OH-terminated α-cristobalite SiO<sub>2</sub>(101) with 4.9 single Si-OH groups per nm², band of the torsion of OH bonded to Si (mixed with the C-O stretch of O bonded to Al and C; Al-O stretch of O bonded to Al and C; the higher in wavenumber of 2 such; one mode per cell) at the reacting site after the step O-SiMe3* + AlMe2(OiPr) → O-AlMe(OiPr)* + SiMe4 (earlier: SiMe3(NMe2) binds at O-H and loses NMe2 as HNMe2), 1.6 nm² cell by rev-vdW-DF2 (remark: not checked against measurements; the product may have lower forms) -> infrared band strength per cell for out-of-plane polarisation 80 km/mol